Calculated properties

Q: What does r2SCAN+rVV10 give for the reaction Ru(tmm)(CO)3 → C7H5O3Ru* + H* (by C-H scission; Ru(tmm)(CO)3 = tricarbonyl(trimethylenemethane)ruthenium) on bare Cu(110) surface (1.08 nm² cell)?
A: The d$_{TS}$(C–H) of the bond cleaved in the reaction is 1.90 Å and the lower bound on ν$_{imag}$ of the transition state is 922 cm-1.

Q: What does r2SCAN+rVV10 give for the reaction Ru(acac)3 → C15H20O6Ru* + H* (by C-H scission; Ru(acac)3 = tris(acetylacetonato)ruthenium) on bare W(110) surface (1.48 nm² cell) (remark: crowded by its periodic images)?
A: The d$_{TS}$(C–H) of the bond cleaved in the reaction is 1.42 Å and the lower bound on ν$_{imag}$ of the transition state is 1029 cm-1.